V3Rh2Ir [Cmmm] by r2SCAN meta-GGA -> B0 234 GPa